At the r²SCAN level, interstitial H (charge 0; as H on metal; nearest metals Zn at 1.7 Å, In at 2.1 Å, In at 2.7 Å, In at 3.1 Å and Ga at 3.3 Å) in amorphous InGaZnO$_{4}$ (a-InGaZnO$_{4}$) (remark: not checked against measurements; a learned potential made the glass; the structure isn't a minimum in HSE06; this form is never the stable one in HSE06) shows an rms EPR linewidth ΔB$_{rms}$ (whole pattern, In, Ga and H hyperfine structure) of 25.8 mT, an rms EPR linewidth ΔB$_{rms}$ (whole pattern, In, Ga and H hyperfine structure, top-contributing nucleus left out) of 17.9 mT and a participation ratio P of the spin distribution (~170-atom cell, whole cell = 1) of 0.042.